We ran DFT (r2SCAN) on a Ga atom (bonded to 4 O; 3.81 Å from the defect) at an O vacancy holding one H (charge -1; as H on metal; the missing O was bonded to 1 Ga and 2 Zn; nearest metals Ga at 1.8 Å, Zn at 2.0 Å, Zn at 2.7 Å, Ga at 3.0 Å and Ga at 3.3 Å) in InGaZnO₄ (amorphous, quench rate = 3 K/ps) (remark: not checked against measurements; a learned potential made the glass; metals trap two of the electrons, and in HSE06 such forms are almost never as stable as charge +1; includes a lasting rearrangement of the glass; without the cell's charged background, about 0.2 eV higher per unit of positive charge; with the core hole its sign may differ) and found that its ΔEB(Ga 1s, initial state) with respect to the pristine-film Ga average is -0.13 eV and its Ga 1s BE shift (initial state only, same atom, defective minus pristine) is -0.07 eV. We ran hybrid DFT (HSE06) on wurtzite AlN with Zn on 18.8% of the cation sites and compensating vacancies on 6.25% of the N sites (stress-free, one quasi-random Al39Zn9N45 cell) (remark: the same calculation in r2SCAN+rVV10 missed its lab check) and found that its εxx^∞ (x ⊥ c) is 4.32 and its high-frequency relative permittivity ε∞ along c is 4.56. When the lithium–scandium neutral-atom pair in isolation (lowest electronic state found, head-on collision, by centre-of-mass energy) is calculated with scalar-relativistic LDA (remark: not checked against measurements), the minimum interatomic separation R_min in a collision at 1000 eV is 0.2507 Å and the minimum interatomic separation R_min in a collision at 3000 eV is 0.1352 Å. We ran DFT (r2SCAN) on the asymmetric 56° (1 0 2)/(4̄ 3 2̄) bicrystal boundary in NiSi (MnP prototype) (remark: not checked against measurements; a lower structure may exist) and found that its EGB is 1.15 J/m². We ran transition-state theory on ωB97M-V//r2SCAN+rVV10 on the reaction O-H* + HfCp2Me2 → O-Hf(C5H5)Me2* + CpH (HfCp2Me2 = bis(cyclopentadienyl)dimethylhafnium) at a full inhibitor layer of trimethoxy(propyl)silane (bound by Si(nPr)(OMe)3 + H* → SiC5H13O2* + CH4O; 2.5 per nm²) on a-HfO₂ with a surface OH coverage of 6.7 per nm² (1.19 nm² cell, gas at 10 Pa) (remark: not checked against measurements; from a constrained structure, not a true saddle; one patch of a glass that a learned potential made; other bonds change too; with estimated vibrations) and found that its log k (base 10, k in s⁻¹) for the surface reaction from the adsorbed state at 250 °C is -27.2. When an adlayer of OH on the Si termination of CoSi₂(111) (1.12 nm² cell) is calculated with rev-vdW-DF2 (remark: not checked against measurements; lies above a mixture of thinner and denser layers in rev-vdW-DF2), the adlayer formation energy per adsorbate at 3.6/nm², with gaseous H₂O and H₂ as reference states is -0.90 eV. When benzotriazole adsorbed on bare monoclinic ZrO2(-111) (coverage 0.75 per nm², intact) is calculated with r2SCAN+rVV10, the binding energy to the surface (negative if bound) is -1.71 eV. When the reaction SiHN(CH3)2* → N(CH3)2* + SiH* on Si-terminated TaSi2(10-12) is calculated with optB88-vdW//rev-vdW-DF2 (remark: the same calculation in rev-vdW-DF2 missed its lab check), the forward activation barrier from the adsorbed reactant is 0.27 eV.